Calculated properties

Fe₆BSi₂ (P6̄2m, no. 189) by HISS -> volume 11.0 Å³/atom
In₂Al₃PAs₄ (I4̄m2, no. 119), +3.6% shear strain between [001] and [100] by r2SCAN+D3(BJ)-ATM -> mean electronic relative permittivity 9.303, long-wavelength refractive index (mean over directions) 3.050